PBEsol gives the band of the Si-O stretch of O bonded to Mg and Si (the lower in wavenumber of 2 such; one mode per cell) at the reacting site before the step Mg-O-H* + Hf(NMe2)4 → Mg-O-Hf(NMe2)3* + HNMe2 (earlier: MgCp2 binds at O-H and loses Cp as CpH, then H2O replaces the grafted group's Cp with OH, releasing CpH) on α-cristobalite SiO2(101) with 4.9 single silanols per nm² (1.6 nm² cell) (remark: such values missed their lab check in r2SCAN+rVV10; other bonds also changed, which the equation doesn't show) a harmonic wavenumber of 1028 cm-1.